The reaction O-[C3H9Si]* + Hf(NO3)4 → O-Hf(NO3)3* + [C3H9Si]NO3 at a full inhibitor layer of (dimethylamino)trimethylsilane (bound by SiMe3(NMe2) + H* → SiC3H9* + C2H7N; 2.8 per nm²) on a-SiO2 with a surface OH coverage of 4.1 per nm² (1.45 nm² periodic slab, gas held at 10 Pa) was studied in transition-state theory on optB88-vdW//r2SCAN+rVV10 (remark: not checked against measurements; one patch of a glass that a learned potential made; the slab has a lower form; with estimated vibrations), where its Arrhenius activation energy of the reaction from the adsorbed state at 250 °C equals 1.97 eV, its log10[k(250 °C)/s⁻¹] for the adsorbed precursor state reacting equals -7.4, its log10 of the back-reaction rate constant in s⁻¹ at 250 °C equals 5.5 and its log10 of the fraction of impinging molecules that react at 250 °C equals -17.2.
Within transition-state theory on r2SCAN+rVV10, the reaction N-H* + Hf(MeCp)2Me(OMe) → N-Hf(MeCp)2(OMe)* + CH4 (Hf(MeCp)2Me(OMe) = methoxo(methyl)bis(methylcyclopentadienyl)hafnium) at a full inhibitor layer of acetic acid (bound by AcOH + NH2* → C2H3O2* + NH3; 4.3 per nm²), less one molecule per cell, on non-crystalline Si3N4 with 4.3 surface NH2 and 4.3 surface NH per square nanometer (1.16 nm² periodic slab, gas held at 10 Pa) (remark: not checked against measurements; a spectator ligand has slipped on or left its metal; its edge-sharing tetrahedra may be unusually reactive; one patch of a glass that a learned potential made; the slab has a lower form; with estimated vibrations) is found to have an Arrhenius activation energy of the reaction from the adsorbed state at 250 °C of 2.02 eV, a log10 of the prefactor of the reaction from the adsorbed state in s⁻¹ at 250 °C of 10.2, a log10[k(250 °C)/s⁻¹] for the adsorbed precursor state reacting of -9.2, a log10 of the back-reaction rate constant in s⁻¹ at 250 °C of -6.5 and a log10 of the fraction of impinging molecules that react at 250 °C of -18.8.